DFT results

We ran r2SCAN+rVV10 on the reaction MoCl5 → MoCl4* + Cl* at a full inhibitor layer of acetone (bound by acetone → C3H5O* + ½ H2; 4.7 per nm²) on clean W(110) surface (supercell area of 1.48 nm²) (remark: an unconfirmed saddle; the inhibitors move aside, over an unknown barrier) and found that its Bader charge of the reacting W atom at the transition state is 0.36 e, its Bader charge of the reacting Mo atom at the transition state is 1.79 e and its Bader charge of the reacting Cl atom at the transition state is -0.63 e. We ran r2SCAN+rVV10 on the reaction [C2H5O]* + MoCl5 → Cl* + [C2H5O]MoCl4 at a full inhibitor layer of ethanol (bound by EtOH + OH* → C2H5O* + H2O; 3.4 per nm²) on amorphous WO<sub>3</sub> with an OH density of 4.1 nm⁻², as a model of native W oxide (supercell area of 1.46 nm²) (remark: an unconfirmed saddle; one patch of a glass that a learned potential made) and found that its Bader charge of the reacting W atom at the transition state is 3.11 e, its Bader charge of the reacting O atom at the transition state is -1.12 e, its Bader charge of the reacting Mo atom at the transition state is 2.12 e and its Bader charge of the reacting Cl atom at the transition state is -0.49 e.